formula; space group; system; experiment; theory; remark; result
ordered ZnS0.5Se0.5; Cm, no. 8; Cm order with 61% unlike pairs; -; AM05; doubtful: it includes the strain energy of another functional's geometry; formation energy from the elements -0.70 eV/atom
sodium phosphide (Na3P); Pm-3m, no. 221; -; -; DFT-HSE06; -; theoretical E_g 0.92 eV
erbium nickel arsenide (ErNiAs); F-43m, no. 216; -; -; PBEsol+U+SOC; -; net spin moment 0.95 μB per atom
tin selenide (SnSe); P63/mmc, no. 194; -; "SnSe (Pnma): longitudinal speed of sound = 2.73 km/s (ultrasonic pulse echo), transverse speed of sound = 1250 m/s (ultrasonic pulse echo); SnSe (orthorhombic, Pnma): Debye temperature = 210 K (80 K)"; rev-vdW-DF2; -; "longitudinal wave speed c_L in a polycrystal 3.518 km s⁻¹; transverse elastic wave velocity in the polycrystal 1.847 km s⁻¹; Debye temperature from elastic constants 203.2 K"
zinc nitride (Zn6N); P-31m, no. 162; -; -; DFT-PBEsol; -; "density ρ 7.053 g/cm3; mean NN distance 2.085 angstrom; lattice parameter a 5.068 angstrom; unit-cell parameter c 4.301 angstrom; mean first-shell distance ⟨R⟩ for the Zn site 2.085 angstrom"
cesium rubidium palladium selenide (CsRbPdSe2); Imm2, no. 44; -; -; DFT-HSE06; -; "density ρ 5.100 g/cm3; mean NN distance 2.936 angstrom"
cesium gallium telluride (CsGaTe2); Ama2, no. 40; -; -; DFT-PBEsol; without LO-TO splitting; top zone-centre optical mode 237 cm⁻¹
Ge1 Pb5 S3 Se3; P4/mmm, no. 123; -; -; PET-MAD-S 1.6 (machine-learned potential); -; formation energy from the elements -0.57 eV/atom
CoNi6Sb; P4/mmm; +1% biaxial strain in the (110) plane, other dimensions held; -; PET-OMat-S (machine-learned potential); -; "ΔE vs. the undeformed cell 2.870 meV/atom; average in-plane stress (tensile positive) 3.763 GPa"
tungsten chromium platinum carbide (WCr2PtC); P4/mmm, no. 123; -; -; TM; -; formation energy from the elements -0.05 eV/atom
MnNi6Zn intermetallic; P-6m2, no. 187; -1.2% uniaxial strain along [1-100]; -; DFT-r2SCAN; -; "lattice parameter a 4.996 angstrom; unit-cell parameter c 4.083 angstrom; density ρ 8.815 g/cm3; mean NN distance 2.468 angstrom; shortest center-to-vertex distance in the Ni coordination polyhedron 2.445 angstrom; d_max from Ni to its first coordination shell 2.595 angstrom"
ordered Mg0.5Zn0.5SnTe2; P2/m, no. 10; -; -; DFT-r2SCAN; -; formation energy from the elements -0.40 eV/atom
Sr2YBiO2Te3; Cm; -1.2% biaxial strain in the (001) plane; -; PET-MAD-S 1.6 (machine-learned potential); -; "ΔE vs. the undeformed cell 2.102 meV/atom; average in-plane stress (tensile positive) -1.010 GPa"
Cs2PdF6; Fm-3m; -; -; PET-MAD-S 1.6 (machine-learned potential); -; "Hill-averaged shear modulus G_H 17.24 GPa; Hill Young's modulus E_H 39.24 GPa; elastic stiffness constant C11 41.41 GPa; elastic stiffness constant C12 6.38 GPa; elastic stiffness constant C44 17.07 GPa; Poisson's ratio (Hill) 0.138"
Mo1 S5 Te1 W2; P3m1, no. 156; -; -; rVV10; doubtful: the gap is so narrow that the bands may be inverted; directionally averaged hole effective mass (harmonic mean) 1.003 mₑ
strontium tantalum zirconium oxide (Sr3Ta2ZrO9); P-3m1, no. 164; -; -; rev-vdW-DF2; -; cell volume per atom 13.6 A^3/atom
FeNi9Zn2; P4/mmm; -3% biaxial strain in the (001) plane, other dimensions held; -; GAM; -; net spin moment 0.58 μB per atom
cadmium mercury telluride (Cd5Hg2Te7); R3m, no. 160; -; -; DFT-r2SCAN; -; formation energy from the elements -0.46 eV/atom
ordered In1.25Ga0.25Al0.5NAs; Pm, no. 6; -; -; DFT-r2SCAN; -; average nearest-neighbor distance at the 4-coordinate As site 2.475 angstrom
Cu3 Sc3 Se8 Si1; P-4, no. 81; -; -; DFT-r2SCAN; doubtful; directionally averaged hole effective mass (harmonic mean) 3.663 mₑ
scandium chromium carbide (ScCr4C4); I4/m, no. 87; on the lattice of YCr4C4; -; PBEsol+DMFT; -; "largest local d moment surviving at long times in the paramagnet 0.301 μB; largest equal-time local magnetic moment of any d shell 1.878 μB; quasiparticle mass enhancement 1.304"
ordered Sr0.5Ca0.5Mg2Cu2; P-1, no. 2; -; -; DFT-PBEsol; -; formation energy from the elements -0.07 eV/atom
Nb7Ru; I4/mmm; -; -; DFT-r2SCAN; -; cell volume per atom 17.3 A^3/atom
Ba2AlBi5 intermetallic; I4mm, no. 107; -; -; GAM; doubtful: it includes the strain energy of another functional's geometry; formation energy from the elements -0.13 eV/atom
Pt2 S2 Se4 Ti1; P-3m1, no. 164; +2% biaxial strain in the (0001) plane; -; r2SCAN+D3(BJ); -; "DOS within ~0.2 eV of E_F 0.311 states/eV per atom; ΔE vs. the undeformed cell 8.120 meV/atom; average in-plane stress (tensile positive) 3.164 GPa"
Al2B2P3Sb; P3m1; -; -; DFT-PBEsol; -; formation energy from the elements -0.07 eV/atom
Ti8NiCd3 intermetallic; P4/mmm, no. 123; -; -; DFT-r2SCAN; -; "density ρ 6.227 g/cm3; mean NN distance 2.772 angstrom; lattice parameter a 2.872 angstrom; unit-cell parameter c 25.19 angstrom; average nearest-neighbor distance at the 12-coordinate Cd site 3.035 angstrom"
La2Zr2O7; Fd-3m; -2% biaxial strain in the (001) plane; -; HLE16; doubtful; directionally averaged hole effective mass (harmonic mean) 0.957 mₑ
Sc3Sn intermetallic; Pm-3m, no. 221; -; -; DFT-r2SCAN; -; "elastic stiffness constant C44 41.14 GPa; Poisson's ratio (Hill) 0.308; longitudinal wave speed c_L in a polycrystal 4.824 km s⁻¹; transverse elastic wave velocity in the polycrystal 2.542 km s⁻¹; Debye temperature from elastic constants 297.6 K"
Fe2Ru9Au intermetallic; P4/mmm, no. 123; -; -; PET-OMat-S (machine-learned potential); -; cell volume per atom 13.6 A^3/atom
TaRh5 intermetallic; Cmmm, no. 65; -0.5% biaxial strain in the (010) plane; -; r2SCAN+SOC; -; DOS within ~0.2 eV of E_F 0.750 states/eV per atom
thallium platinum bismuth oxide (TlPtBiO6); P312, no. 149; -; -; SOGGA; -; cell volume per atom 13.1 A^3/atom